Computed values

Crystal & System & Functional & Density of states within about 0.2 eV of the Fermi level [states/eV per atom] \\
\hline
In$_{2}$CoNiSb$_{2}$ & slab model of the (11$\bar{2}$0) surface, slab thickness ca. 9 Å, Miller indices {110} in the underlying cubic lattice, Ag substitution at the outermost Co positions & r²SCAN & 0.348 \\